Simulation summary

At the r2SCAN level, Re2AuPdN4 (Pmmm, orthorhombic) shows a formation enthalpy of 0.23 eV/atom.